DFT results

1. aluminum arsenide, complex formed by a H interstitial and C replacing As (H_i–C_As), charge 0, C3v symmetry, local vibrational mode: the 3rd highest of 9, a bend or wag of H across its bond to C, 2-fold degenerate: r2SCAN share of the mode's kinetic energy (on the defect's H) 0.56, share of the mode's kinetic energy (on the defect's C) 0.21, share of the mode's kinetic energy (on an Al 2.02 Å from the defect's C, the highest in share of 3 such) 0.07, share of the mode's kinetic energy (on an Al 2.02 Å from the defect's C, the 2nd highest in share of 3 such) 0.07, share of the mode's kinetic energy (on an Al 2.02 Å from the defect's C, the 3rd highest in share of 3 such) 0.07
2. AlH2Cp adsorbed on Al-terminated NiAl(100): r2SCAN+rVV10//rev-vdW-DF2 (remark: the same calculation in rev-vdW-DF2 missed its lab check on binding energies; an adsorbate's ring lies on the surface, and has nearly left its metal) harmonic free energy of adsorption at 10 Pa (200 °C) -2.24 eV, harmonic free energy of adsorption at 10 Pa (300 °C) -1.91 eV, harmonic free energy of adsorption at 10 Pa (400 °C) -1.59 eV
3. In_Hf near the a-HfO2/a-In2O3 interface, 5.4 Å into the amorphous HfO2 from interface 1, at a site bonded to 7 O: HISS (remark: one site in one model; a metastable level in HSE06; includes a wider rearrangement of the stack; involves a charge at which the stack's own anions bond to each other; the same calculation in HSE06 missed its lab check) transition level above valence band of amorphous In2O3 (+1/0) 1.99 eV
4. nickel germanide (space group Pnma, orthorhombic), MnP-type structure, axes b < a < c, in tension along [100], other stresses relaxed: PBEsol true tensile stress (at 1% tensile strain) 1.28 GPa, true tensile stress (at 2.5% tensile strain) 2.24 GPa, true tensile stress (at 5% tensile strain) 4.13 GPa, true tensile stress (at 7.5% tensile strain) 5.55 GPa, true tensile stress (at 10% tensile strain) 6.33 GPa, true tensile stress (at 12.5% tensile strain) 7.63 GPa
5. trisilylamine adsorbed on amorphous HfO2 with 6.7 F per nm², coverage 0.84 per nm², intact: r2SCAN+rVV10 (remark: one small patch, and a learned potential made the glass; the surface is metastable, as it has a lower form) net Bader charge on the adsorbate 0.09 e, vacuum level shift on adsorption -0.57 eV
6. rutile (titanium dioxide), Os replacing Ti (OsTi), charge +1, spin 3/2, about D2h symmetry, nucleus: O with 3 Ti at 1.89 to 2.01 Å, 4.61 Å from the atom with the most spin, mean of 4 alike: HSE06 isotropic ¹⁷O hyperfine coupling a -0.25 MHz, axial ¹⁷O hyperfine coupling b (A∥ = a + 2b) -0.20 MHz, net spin on the atom (in its Voronoi cell) 0.002 electrons, net p spin on the atom (in its PAW sphere) 0.002 electrons
7. elementary step SiH3N(CH3)2* → N(CH3)2* + SiH3* on the Si-terminated tetragonal MoSi2(112) slab bearing 8.1 Cl per nm², 1.24 nm² cell: harmonic transition-state theory on r2SCAN+rVV10//rev-vdW-DF2 (remark: the same calculation in rev-vdW-DF2 missed its lab check on clean surfaces' barriers; the surface itself rearranges; the layer has a lower arrangement that the search missed; the layer rearranges into a higher form than its reference, and a lower one may exist; may include a further rebuilding of the surface; may be too fast, as any rise to the separated fragments isn't counted) log10 of the forward rate constant in s⁻¹ (200 °C) -26.2, log10 of the forward rate constant in s⁻¹ (300 °C) -19.8, log10 of the forward rate constant in s⁻¹ (400 °C) -15.3
8. the reaction SiHF3* → SiF3* + H* on Rh(100): RPBE//rev-vdW-DF2 (remark: it probably has a faster way to split; no saddle was found on the path; the top lies below the separated reactants or products) energy of the proposed path's top relative to the gas-phase reactant 0.09 eV